{"compound": "rutile SnO2", "space_group": "P42/mnm", "system": "Mn on Sn's site, charge -1, spin 2, about C2h symmetry, nucleus: Sn with 6 O at 2.00 to 2.08 Å, 3.71 Å from the atom with the most spin, mean of 2 alike", "method": "PBEsol on HSE06 geometries", "remark": "rough, as it's sensitive to the k-mesh; the isotropic part lacks core polarization", "Fermi contact term of the ¹¹⁹Sn hyperfine interaction [MHz]": -17.2, "anisotropic ¹¹⁹Sn hyperfine coupling constant b (A∥ = a + 2b) [MHz]": -1.12}